Formula, Functional, Activation energy from the adsorbed reactant [eV]
OCHNCHO(ads) → OCHNCO(ads) + H(ads) on the Cu(111) surface, RPBE//rev-vdW-DF2, 1.54